| Formula | Space group | System | observed | Theory | Computed band gap [eV] |
|---|---|---|---|---|---|
| GaCoFeZr | F-43m | - | - | HSE06 hybrid DFT | 1.1 |
| Hg<sub>5</sub>MgTe<sub>6</sub> | P3m1 | uniaxial strain ∥ [11-20]: +1.5% | - | M06-SX | 0.4 |
| ZnCu<sub>2</sub>GeSe<sub>4</sub> | Pmn2<sub>1</sub> | - | ZnCu2GeSe4 (tetragonal): band gap = 1.63 eV | evGW0@r²SCAN | 0.7 |
| C<sub>5</sub>FeSe<sub>5</sub> | C2/c | - | - | rev-vdW-DF2 | 1.5 |
| BiMg<sub>2</sub>KCsSb | Aem2 | - | - | GW (G0W0 from r²SCAN) | 1.4 |
| Cr2Ni2AgAu3 | Fmmm | on the lattice of Cr2Pd2AgAu3 | - | r²SCAN+rVV10 | 0.0 |
| TiMgO<sub>3</sub> | Cmcm | - | TiMgO3 (R-3): band gap = 3.7 eV (298 K) | r2SCAN meta-GGA | 2.4 |
| GaAlPd<sub>2</sub>Mg<sub>6</sub> | Pmm2 | uniaxial strain ∥ [010]: +1% | - | HSE06 hybrid DFT | 0.0 |